Simulation summary

Within PET-MAD-S 1.6 (machine-learned potential), rhombohedral cadmium mercury sulfide (Cd₂Hg₅S₇) (R3m) is found to have a Hill shear modulus of 11.97 GPa, a modulus of elasticity (Hill average) of 33.49 GPa, an elastic stiffness coefficient c11 of 77.54 GPa, an elastic stiffness coefficient c12 of 48.13 GPa, an elastic stiffness coefficient c13 of 41.97 GPa and an elastic stiffness coefficient c33 of 81.23 GPa.

Within PET-OMat-S (machine-learned potential), rhombohedral Mn-Ni-Au-Bi compound Mn₂NiAuBi₂ (R3m) is found to have a Hill shear modulus of 23.20 GPa, a modulus of elasticity (Hill average) of 63.10 GPa, an elastic stiffness coefficient c11 of 104.4 GPa, an elastic stiffness coefficient c12 of 60.75 GPa, an elastic stiffness coefficient c13 of 58.52 GPa and an elastic stiffness coefficient c33 of 112.1 GPa.

Within MACE-MPA-0 (machine-learned potential), monoclinic magnesium zinc telluride (MgZn₅Te₆) (Cm) is found to have a Hill shear modulus of 18.96 GPa and a modulus of elasticity (Hill average) of 49.79 GPa.

Experiment gives CsBr (Pm-3m) a shear modulus of 8.9 GPa (CsCl type, single crystal, 286 K, Hill average of single-crystal constants, ultrasonic pulse), a Young's modulus of 22.2 GPa (polycrystal, 300 K, Hill average computed from single-crystal elastic constants), a C11 of 30.7 GPa (CsCl type, single crystal, 298 K), a C12 of 8.4 GPa (single crystal, 293 K, ultrasonic) and a C44 of 7.6 GPa (single crystal, 298 K, adiabatic). Within DFT (PBEsol), CsCl-type CsBr is found to have a Hill shear modulus of 9.51 GPa, a modulus of elasticity (Hill average) of 23.78 GPa, an elastic stiffness coefficient c11 of 31.24 GPa, an elastic stiffness coefficient c12 of 8.19 GPa and an elastic stiffness coefficient c44 of 8.36 GPa.

Within MACE-MPA-0 (machine-learned potential), rhombohedral MgZn₄S₄Se (R3m) is found to have a Hill shear modulus of 27.55 GPa, a modulus of elasticity (Hill average) of 72.21 GPa, an elastic stiffness coefficient c11 of 103.5 GPa, an elastic stiffness coefficient c12 of 49.33 GPa, an elastic stiffness coefficient c13 of 36.77 GPa and an elastic stiffness coefficient c33 of 119.6 GPa.

orthorhombic Al₂AsSb (C222) was studied in PET-OMat-S (machine-learned potential), where its Hill shear modulus equals 33.76 GPa, its modulus of elasticity (Hill average) equals 84.68 GPa, its Poisson's ratio (Voigt–Reuss–Hill average) equals 0.254, its Vickers hardness H_V from an empirical formula equals 5.098 GPa, its polycrystalline longitudinal sound velocity equals 5.125 km s⁻¹ and its aggregate shear-wave velocity V_S equals 2.942 km s⁻¹.

rhombohedral hafnium zirconium nitride (Hf₃Zr₂N₅) (R3̄m) was studied in PET-MAD-S 1.6 (machine-learned potential), where its Hill shear modulus equals 130.7 GPa, its modulus of elasticity (Hill average) equals 327.0 GPa, its elastic stiffness coefficient c11 equals 383.3 GPa, its elastic stiffness coefficient c12 equals 117.0 GPa, its elastic stiffness coefficient c13 equals 157.0 GPa and its elastic stiffness coefficient c33 equals 342.8 GPa.

trigonal cadmium zinc sulfide (Cd₃Zn₅S₈) (P3m1) was studied in Stillinger-Weber (force field), where its Hill shear modulus equals 35.12 GPa, its modulus of elasticity (Hill average) equals 92.20 GPa, its elastic stiffness coefficient c11 equals 138.8 GPa, its elastic stiffness coefficient c12 equals 56.57 GPa, its elastic stiffness coefficient c13 equals 53.81 GPa and its elastic stiffness coefficient c33 equals 132.1 GPa.

trigonal Zn₂SSe (P3m1) was studied in PET-OMat-S (machine-learned potential), where its Hill shear modulus equals 29.38 GPa, its modulus of elasticity (Hill average) equals 76.11 GPa, its elastic stiffness coefficient c11 equals 103.2 GPa, its elastic stiffness coefficient c12 equals 46.08 GPa, its elastic stiffness coefficient c13 equals 34.85 GPa and its elastic stiffness coefficient c33 equals 120.4 GPa.

ZrW5N6 (P-31m) was studied in PET-OMat-S (machine-learned potential), where its Hill shear modulus equals 219.9 GPa, its modulus of elasticity (Hill average) equals 544.8 GPa, its elastic stiffness coefficient c11 equals 567.1 GPa, its elastic stiffness coefficient c12 equals 247.4 GPa, its elastic stiffness coefficient c13 equals 183.5 GPa and its elastic stiffness coefficient c33 equals 778.4 GPa.

orthorhombic HfGeO₄ (Cmmm) was studied in MACE-MPA-0 (machine-learned potential), where its Hill shear modulus equals 104.3 GPa, its modulus of elasticity (Hill average) equals 265.4 GPa, its Poisson's ratio (Voigt–Reuss–Hill average) equals 0.273, its polycrystalline longitudinal sound velocity equals 6.545 km s⁻¹, its aggregate shear-wave velocity V_S equals 3.659 km s⁻¹ and its elastic Debye temperature θ_D equals 542.0 K.

Mg6CdSn (P4/mmm) was studied in SevenNet-0 (machine-learned potential), where its Hill shear modulus equals 6.79 GPa, its modulus of elasticity (Hill average) equals 19.24 GPa, its elastic stiffness coefficient c11 equals 52.48 GPa, its elastic stiffness coefficient c12 equals 31.54 GPa, its elastic stiffness coefficient c13 equals 32.32 GPa and its elastic stiffness coefficient c33 equals 53.04 GPa.